Calculated properties

Task: estimate the DFT-HSE06 result for AuCuAs2O2Se2 (P-4m2, No. 115) (remark: doubtful: it includes the strain energy of another functional's geometry).
Answer: E_form -0.19 eV/atom

Q: What does MACE-MPA-0 (machine-learned potential) give for Hf2ZrTaO8 (Pmm2, No. 25)?
A: The average volume per atom is 20.7 A^3/atom.

Q: What does rev-vdW-DF2 give for BaSrZrTiO6 (F-43m, No. 216)?
A: The calculated smallest direct gap is 2.306 eV.

Task: estimate the DFT (LDA) result for Si7C (Pmm2, No. 25).
Answer: calculated energy gap 0.00 eV

Task: estimate the DFT-r2SCAN result for Mg4IrPtAl2 (P-6m2, No. 187) (+1% biaxial strain in the (0001) plane).
Answer: lattice strain perpendicular to the (0001) planes -0.866 %

Task: estimate the Hartree-Fock result for Sc3FeO6 (Cmc21, No. 36) (spins ferromagnetic).
Answer: calculated energy gap 13.98 eV

Q: What does DFT-PBEsol give for Cu7Al (I4/mmm, No. 139)?
A: The average volume per atom is 11.6 A^3/atom.

Task: estimate the DFT-PBEsol result for CoPtCu3Al3 (P4mm, No. 99) (on the lattice of CoPtNi3Al3).
Answer: average DOS within approximately ±0.2 eV of the Fermi level 0.316 states/eV per atom, electron spin polarization in an energy window around E_F 8.61 %, G_VRH 69.18 GPa, VRH Young's modulus 187.3 GPa, elastic constant C11 271.8 GPa and elastic constant C12 170.4 GPa

Task: estimate the DFT-HSE06 result for L21 Ni2CuSn.
Answer: calculated energy gap 0.00 eV

Q: What does DFT-HSE06 give for Be3Hg3SeTe5 (P3m1, No. 156)?
A: The calculated smallest direct gap is 0.506 eV and the harmonic average of the effective mass of holes over crystal directions is 0.240 m_0.

Q: What does DFT (LDA) give for MgIrLi2 (P4/mmm, No. 123)?
A: The calculated energy gap is 0.00 eV.

Task: estimate the DFT-PBEsol result for Pt4Au2Ag3 (C2/m, No. 12).
Answer: calculated energy gap 0.00 eV

Task: estimate the DFT-HSE06 result for FePt3Ni2 (P-1) (P-1 order).
Answer: average DOS within approximately ±0.4 eV of the Fermi level 0.353 states/eV per atom, electron spin polarization in an energy window around E_F -30.47 % and largest atomic spin magnetic moment 3.630 μB

Task: estimate the HSE06+D3(BJ) result for C6H4Br2O2Se (Pc, No. 7) (at 1.5 GPa).
Answer: electron effective mass m* 1.06 m_0

Task: estimate the DFT-PBEsol result for V5CoSi2 (P-4m2, No. 115).
Answer: average DOS within approximately ±0.2 eV of the Fermi level 0.763 states/eV per atom

Q: What does MS1 give for BaSBr (Immm, No. 71) (remark: doubtful)?
A: The harmonic average of the effective mass of holes over crystal directions is 3.858 m_0.